dissociation of RuO(OH) into Ru(OH) and O in the gas phase by ωB97M-V//ωB97X-D3(BJ) (remark: not checked against measurements; unsure, as CCSD(T) disagrees; a ground state's spin is unsure) → BDE at 0 K 5.08 eV
the gas-phase dissociation BCl2(acac) → BCl2 + acac, acac: acetylacetonato by ωB97M-V//ωB97X-D3(BJ) (remark: not checked against measurements) → BDE at 0 K 5.83 eV
gas-phase CdCl homolysis to Cd and Cl by r2SCAN-D4//ωB97X-D3(BJ) (remark: not checked against measurements) → BDE at 0 K 2.12 eV
NbO(NH2)2(g) dissociating to NbO(NH2)(g) and NH2(g) by CCSD(T)//ωB97X-D3(BJ) (remark: not checked against measurements; some of this molecule's thresholds have a large triples correction) → BDE at 0 K 4.61 eV
dissociation of HOCl into OH and Cl in the gas phase by CCSD(T)//ωB97X-D3(BJ) (remark: not checked against measurements) → BDE at 0 K 2.30 eV
gas-phase dissociation WO2(OiPr)2 → WO2(OiPr) + OiPr by PBE0-D3(BJ)//ωB97X-D3(BJ) (remark: not checked against measurements) → BDE at 0 K 4.66 eV
gas-phase dissociation TaEtCl4 → TaEtCl3 + Cl by r2SCAN-D4//ωB97X-D3(BJ) (remark: not checked against measurements) → BDE at 0 K 3.98 eV
gas-phase dissociation InMe2(CH2SiMe3) → InMe(CH2SiMe3) + CH3 by ωB97M-V//ωB97X-D3(BJ) (remark: not checked against measurements) → BDE at 0 K 2.74 eV
the gas-phase dissociation C2H3 → CH2 + CH, parent molecule: vinyl radical by PBE0-D3(BJ)//ωB97X-D3(BJ) (remark: not checked against measurements) → BDE at 0 K 7.17 eV
gas-phase dissociation Zn(tBu)2 → Zn(tBu) + tBu by r2SCAN-D4//ωB97X-D3(BJ) (remark: not checked against measurements) → BDE at 0 K 2.08 eV
gas-phase dissociation EtCOMe → CH3C(O)CH2 + CH3, parent molecule: 2-butanone by CCSD(T)//ωB97X-D3(BJ) (remark: not checked against measurements) → BDE at 0 K 3.58 eV
dissociation of TiH2F2 into TiHF2 and H in the gas phase by r2SCAN-D4//ωB97X-D3(BJ) (remark: not checked against measurements) → BDE at 0 K 2.53 eV